First-principles data

We ran PBEsol on r2SCAN geometries on Ga on C's site in Ta2C [P-3m1] (remark: not checked against measurements) and found that its heat of solution of gallium (references: bulk Ga, diamond-phase carbon) is 5.58 eV.
We ran optB86b-vdW on r2SCAN geometries on a La-on-Ni substitution in cubic Ni₃Si (trinickel silicide) [Pm3̄m] (remark: not checked against measurements) and found that its solution energy of La relative to bulk La and bulk Ni is 3.68 eV.
When Ru in an interstitial position in orthorhombic TiSi (titanium monosilicide) [Pnma] is calculated with DFT (r2SCAN) (remark: not checked against measurements), the Ru defect formation energy (reference: elemental bulk Ru) is 3.42 eV.
We ran DD-PBE0 on r2SCAN geometries on interstitially incorporated Ir in H-containing amorphous SiOCN (11% H) (in the 0 charge state, mean over the most stable site of each cell) (remark: not checked against measurements; the glass is a bond-switching model) and found that its solution energy relative to a free Ir atom is -3.64 eV.
We ran PBEsol on r2SCAN geometries on interstitial La in amorphous MgSiO₃ (in the 0 charge state, mean over the most stable site of each cell) (remark: not checked against measurements; a learned potential made the glass; charge or spin leaves the guest in some cells; the glass settled further in some cells) and found that its solution energy with respect to elemental bulk La is -0.33 eV and its solution energy relative to a free La atom is -5.08 eV.
When a Ru-on-Al substitution in cubic RhAl (rhodium aluminide) [Pm3̄m] (chemical potentials bounded by the elemental phases or spontaneous vacancy formation, competing compounds not considered) is calculated with RPBE on r2SCAN geometries (remark: not checked against measurements), the solution energy of Ru under Rh-rich conditions, relative to bulk Ru is 1.61 eV and the solution energy of Ru under Al-rich conditions, relative to bulk Ru is 3.20 eV.
When interstitial Mo in amorphous MgAl₂O₄ (q = +4 e, Fermi level in mid-gap, arithmetic mean over the global-minimum sites of the cells) is calculated with PBEsol on r2SCAN geometries (remark: not checked against measurements; a learned potential made the glass), the solution energy with respect to elemental bulk Mo is 3.38 eV and the solution energy relative to a free Mo atom is -3.74 eV.
When Hf in an interstitial position in cubic WN (tungsten mononitride) [Pm3̄m] is calculated with PBEsol on r2SCAN geometries (remark: not checked against measurements), the Hf defect formation energy (reference: elemental bulk Hf) is -1.63 eV.